Computed values

DFT-LDA gives ordered Rb0.2K0.8F in C2/m, No. 12 (remark: doubtful: it includes the strain energy of another functional's geometry) a formation energy of -2.9 eV per atom.

r²SCAN+SOC gives Al4In2N3Sb3 in P3m1, No. 156 a formation energy of -0.1 eV per atom.

DFT-LDA predicts that SrMg2SbBi in P3m1, No. 156 has a formation energy of -0.7 eV per atom.

HSE06 hybrid DFT gives Ta8SiC3 in P-3m1, No. 164 a formation energy of -0.4 eV per atom.